Calculated properties

Formula	Case	Theory	Remark	Band composition (share of the assigned motion) [%]
β-Si<sub>3</sub>N<sub>4</sub>(0001) surface terminated with 6.0 NH<sub>2</sub> and 6.0 NH per nm²	band of the wag of NH2 bonded to Hf and Si (mixed with the twist of NH2 bonded to Hf and Si; the highest in wavenumber of 3 such; one mode per cell) at the reacting site before the step N-HfCl3* + N2H4 → N-HfCl2(NHNH2)* + HCl (earlier: HfCl4 binds at N-H and loses Cl as HCl), 1.5 nm² cell	r²SCAN+rVV10	-	65
amorphous SiO2 with 4.1 OH per nm²	band of the bend of OH bonded to Si (the 3rd highest in wavenumber of 3 such; one mode per cell) at the reacting site after the step O-H* + Hf(NEtMe)4 → O-Hf(NEtMe)3* + HNEtMe, 1.5 nm² cell	r²SCAN+rVV10	one small patch, and a learned potential made the glass; the product may have lower forms	54